With r2SCAN+rVV10, we obtain for the reaction Si-CH3 + HF → Si-F + CH4 of one molecule with one Si-CH3 bond in hydrogenated amorphous silicon carbonitride (SiCN:H) with 39% H (modelled as Si36N22C28H54) (at one 1.87 Å bond picked as typical, with the attacked Si bonded to 2 N and 2 C, and the leaving C to 3 H and 1 Si at angles of 107°, 111° and 115° to the bond, with the molecule beside it, before it reacts) (remark: the glass is a bond-switching model) a Bader charge of the attacked Si of 2.90 e, a Bader charge of the leaving C of -0.64 e, a Bader charge of the molecule's F of -0.79 e and a Bader charge of the transferred H of 0.68 e.